{"compound": "TaRhNi2", "space_group": "I-4m2", "method": "DFT-PBEsol", "room-temperature resistivity [μΩ·cm]": 20}